Simulation summary

At the r2SCAN on HSE06 geometries level, an interstitial H atom paired with an interstitial H atom (H_i–H_i) in hafnium dioxide (Pca21, No. 29) (charge +1, spin 1/2, about C1 symmetry, nucleus: Hf with 7 O at 2.03 to 2.27 Å, 4.65 Å from the atom with the most spin) (remark: hardly checked against measurements for such a metal; this charge is never the stable one; the electron may be partly the host's own; the orbital term is left out, and may be large; the isotropic part lacks core polarization) shows a Hf-177 isotropic HFCC of 21.9 MHz and a ¹⁷⁷Hf anisotropic hyperfine parameter b (A∥ = a + 2b) of 0.67 MHz.